According to r2SCAN + spin-orbit coupling, electrons in BaTa2O6 (space group P-31m) (remark: The electrons are so heavy that they may hop rather than move in bands, which the calculation assumes) has a largest ratio of power factor to scattering time at 300 K of 19 ×10¹⁰ W/(m K² s), a largest ratio of power factor to scattering time at 600 K of 21 ×10¹⁰ W/(m K² s) and a largest ratio of power factor to scattering time at 900 K of 21 ×10¹⁰ W/(m K² s).

According to HSE06 + spin-orbit coupling, p-type transport in C<sub>12</sub>H<sub>14</sub>O<sub>16</sub>Zn<sub>3</sub> (space group P-1) (remark: The holes are so heavy that they may hop rather than move in bands, which the calculation assumes) has a largest ratio of power factor to scattering time at 300 K of 4.2 ×10¹⁰ W/(m K² s), a largest ratio of power factor to scattering time at 600 K of 2.6 ×10¹⁰ W/(m K² s) and a largest ratio of power factor to scattering time at 900 K of 2.0 ×10¹⁰ W/(m K² s).

At the HSE06 + spin-orbit coupling level, negative charge carriers (e⁻) in laurionite-type Sr(OH)I shows a maximum PF/τ at 900 K with a Seebeck coefficient of at least 100 μV/K in magnitude of 12 ×10¹⁰ W/(m K² s).

At the HSE06 + spin-orbit coupling level, electrons in KZn4Sb3O12 (space group R3) shows a largest ratio of power factor to scattering time at 300 K of 2.3 ×10¹⁰ W/(m K² s), a largest ratio of power factor to scattering time at 600 K of 6.3 ×10¹⁰ W/(m K² s) and a largest ratio of power factor to scattering time at 900 K of 11 ×10¹⁰ W/(m K² s).

At the r2SCAN + spin-orbit coupling level, electrons in SrNb8O14 (space group Pbam) (remark: The undoped crystal's own electrons and holes change the coefficient by 10 μV/K or more up to 10¹⁹ per cm³ at 600 K and up to 10²⁰ at 900 K, and the second set's often at heavier doping and lower temperature too. Those values hang on the gap, and on giving electrons and holes the same relaxation time. r2SCAN usually makes a gap too narrow. HSE06 gives these bands a gap of 0.92 eV) shows a largest ratio of power factor to scattering time at 300 K of 8.6 ×10¹⁰ W/(m K² s), a largest ratio of power factor to scattering time at 600 K of 18 ×10¹⁰ W/(m K² s) and a largest ratio of power factor to scattering time at 900 K of 24 ×10¹⁰ W/(m K² s).

According to r2SCAN + spin-orbit coupling, p-type transport in TiSi<sub>2</sub>O<sub>6</sub> (space group C2/c) has a largest ratio of power factor to scattering time at 300 K of 12 ×10¹⁰ W/(m K² s), a largest ratio of power factor to scattering time at 600 K of 18 ×10¹⁰ W/(m K² s) and a largest ratio of power factor to scattering time at 900 K of 22 ×10¹⁰ W/(m K² s).

At the HSE06 + spin-orbit coupling level, holes in AgGaTe2 (space group I-42d) shows a largest ratio of power factor to scattering time at 300 K of 4.9 ×10¹⁰ W/(m K² s), a largest ratio of power factor to scattering time at 600 K of 16 ×10¹⁰ W/(m K² s) and a largest ratio of power factor to scattering time at 900 K of 29 ×10¹⁰ W/(m K² s).

According to r2SCAN + spin-orbit coupling, holes in MgAl10O16 (space group R3m) (remark: The holes are so heavy that they may hop rather than move in bands, which the calculation assumes) has a largest ratio of power factor to scattering time at 300 K of 11 ×10¹⁰ W/(m K² s), a largest ratio of power factor to scattering time at 600 K of 9.8 ×10¹⁰ W/(m K² s) and a largest ratio of power factor to scattering time at 900 K of 10 ×10¹⁰ W/(m K² s).

At the r2SCAN + spin-orbit coupling level, holes in Ba3Zn6Si4TeO20 (space group C2/m) shows a largest ratio of power factor to scattering time at 300 K of 5.9 ×10¹⁰ W/(m K² s), a largest ratio of power factor to scattering time at 600 K of 7.8 ×10¹⁰ W/(m K² s) and a largest ratio of power factor to scattering time at 900 K of 8.5 ×10¹⁰ W/(m K² s).

According to HSE06 + spin-orbit coupling, negative charge carriers (e⁻) in monoclinic CoSb<sub>2</sub> (space group P2<sub>1</sub>/c) has a largest ratio of power factor to scattering time at 300 K of 13 ×10¹⁰ W/(m K² s), a largest ratio of power factor to scattering time at 600 K of 30 ×10¹⁰ W/(m K² s) and a largest ratio of power factor to scattering time at 900 K of 39 ×10¹⁰ W/(m K² s).

At the HSE06 + spin-orbit coupling level, electrons in MgPdF6 (space group R-3) (remark: The electrons are so heavy that they may hop rather than move in bands, which the calculation assumes) shows a largest ratio of power factor to scattering time at 300 K of 16 ×10¹⁰ W/(m K² s), a largest ratio of power factor to scattering time at 600 K of 17 ×10¹⁰ W/(m K² s) and a largest ratio of power factor to scattering time at 900 K of 14 ×10¹⁰ W/(m K² s).

According to HSE06 + spin-orbit coupling, negative charge carriers (e⁻) in Ag<sub>2</sub>BiO<sub>3</sub> (space group Pnn2) has a largest ratio of power factor to scattering time at 300 K of 8.8 ×10¹⁰ W/(m K² s), a largest ratio of power factor to scattering time at 600 K of 13 ×10¹⁰ W/(m K² s) and a largest ratio of power factor to scattering time at 900 K of 14 ×10¹⁰ W/(m K² s).